compound, space group, case, theory, remark, result
MnGaGe, P4/nmm, "Ti substituting for Ga, 1 in 8", GGA-PBEsol, -, density of states within about 0.4 eV of the Fermi level 0.529 states/eV per atom; spin polarisation near the Fermi level -36.92 %; net spin moment of the cell 11.85 μB; largest spin moment on one atom 1.998 μB
Th2S3-type Ti2O3, Pnma, "Pb substituting for Ti (site 2 of 2), 1 in 16", GGA-PBEsol, doubtful, net spin moment of the cell 0.176 μB; largest spin moment on one atom 0.055 μB
(010)-oriented Sc3As2 surface, Pnma, film 3.9 angstroms in thickness, MACE-MPA-0 (machine-learned potential), -, surface energy 1.2 J/m2
CaCu2Bi2O4Se2, I4/mmm, "neutral bismuth vacancy (V_Bi), 33-atom simulation cell, with respect to the elemental phases", r²SCAN, doubtful: it includes the strain energy of another functional's geometry, defect formation energy 7.9 eV
C49 TiSi2, Cmcm, "antimony substitutional on silicon (Sb_Si) (12-fold site), substituted fraction x = 1/36", r2SCAN+SOC, -, density of states within about 0.4 eV of the Fermi level 0.288 states/eV per atom
LaLu2TaO7, Cmcm, "tungsten substitutional on tantalum (W_Ta), substituted fraction x = 1/4", r²SCAN, -, substitution energy 3.6 eV
Ti2Cl3Br3, P-62m, "neutral titanium vacancy (V_Ti), 24-atom simulation cell, with respect to the elemental phases", HSE06+D3(BJ), doubtful: it includes the strain energy of another functional's geometry, defect formation energy 3.5 eV
GaSF, Pnnm, "2D sheet, 3-layer", HISS, -, electron affinity 4.5 eV
Pt2Bi3Te, P-3, -, HSE, -, density of states within about 0.4 eV of the Fermi level 0.379 states/eV per atom
orthorhombic Ga2Se3, Imm2, -, r²SCAN, -, lattice constant a 3.856 Å; lattice constant b 11.65 Å; lattice constant c 5.633 Å
(001)-oriented Sr2Rh3Sb4 surface, Fmmm, film 6.6 angstroms in thickness, r²SCAN, -, density of states within about 0.2 eV of the Fermi level 0.746 states/eV per atom
In2GaAl3N6, R3, "phosphorus substitutional on nitrogen (P_N) (site 2 of 4), substituted fraction x = 1/24", DD-r2SCANH, -, calculated widest gap near the Fermi level 2.839 eV; calculated gap between filled and empty levels 2.839 eV
MgCuP, F-43m, "(110) surface, 6.1 Å film", LDA, doubtful: it includes the strain energy of another functional's geometry, surface energy 0.9 J/m2
(11-20)-oriented ZrNbRuC surface, P-6m2, film 7.8 angstroms in thickness, r²SCAN, -, density of states within about 0.2 eV of the Fermi level 0.498 states/eV per atom
Ta2VFe3, R-3m, "zirconium substitutional on vanadium (Zr_V), substituted fraction x = 1/4", SOGGA, doubtful: it includes the strain energy of another functional's geometry, substitution energy 1.6 eV
geikielite (MgTiO3), R-3, "W substituting for Ti, 1 in 8", r²SCAN, "doubtful: differences from other cells or methods may come from unequal k-meshes, smearings or other settings", largest spin moment on one atom 0.748 μB
Co21B6Sn2, Fm-3m, -, LDA, -, density of states within about 0.4 eV of the Fermi level 1.294 states/eV per atom; spin polarisation near the Fermi level -18.64 %; largest spin moment on one atom 1.065 μB
Pb4SSeTe2, R-3m, "neutral lead vacancy (V_Pb) (next to 3 Se and 3 Te), 32-atom simulation cell, with respect to the elemental phases", GGA-PBEsol, -, defect formation energy 2.1 eV
(110)-oriented HfTi2C2N surface, I4mm, film 8.8 angstroms in thickness, GGA-PBEsol, -, work function 3.7 eV
KInS, Cmcm, "(001) surface, 6.0 Å film", r2SCAN+rVV10, -, surface energy 0.3 J/m2
InGa6P3As4, R3m, "germanium substitutional on gallium (Ge_Ga) (site 1 of 6), substituted fraction x = 1/18", GGA-PBEsol, doubtful: it relaxed to a cell whose proportions differ from the given one's by over 8%, net spin moment of the cell 0.374 μB; largest spin moment on one atom 0.055 μB
YMnPdSi2, I-4m2, -, GGA-PBEsol, -, energy of formation -0.8 eV/atom
Sr3Sn2GeF18, R32, -, GAM, -, energy of formation -3.1 eV/atom
(010)-oriented Ca5MgS6 surface, C2/m, film 17.7 angstroms in thickness, r²SCAN, -, surface energy 1.0 J/m2
In3GaP3As, Amm2, "neutral phosphorus vacancy (V_P) (next to 4 In), 32-site supercell", GGA-PBEsol, doubtful, net spin moment of the cell 0.220 μB; largest spin moment on one atom 0.021 μB
CaHgI2, R-3m, -, HSEsol, -, calculated smallest direct gap 4.323 eV
Rb4Ag2As2SeS7, P1, dopants on mutually distant sites, vdW-DF2, doubtful: it includes the strain energy of another functional's geometry, interaction energy of the pair (negative for attraction) 0.020 eV
(11-20)-oriented CaScPt2Ga2 surface, P-3m1, film 4.4 angstroms in thickness, HSE12s, doubtful: it includes the strain energy of another functional's geometry, surface energy 1.3 J/m2
RaS2, C2/c, "oxygen substitutional on sulfur (O_S), substituted fraction x = 1/16", HSE, -, calculated widest gap near the Fermi level 2.712 eV; calculated gap between filled and empty levels 2.712 eV
Na4Ag2ICl5, C2/m, -, GGA-PBEsol, -, energy of formation -1.3 eV/atom
BaPdP, P6_3/mmc, -, r²SCAN, -, density of states within about 0.2 eV of the Fermi level 0.592 states/eV per atom
YFeIn5, Pmmm, "hafnium substitutional on yttrium (Hf_Y), substituted fraction x = 1/4", TASK, -, density of states within about 0.4 eV of the Fermi level 0.345 states/eV per atom; net spin moment of the cell 0.000 μB; largest spin moment on one atom 2.664 μB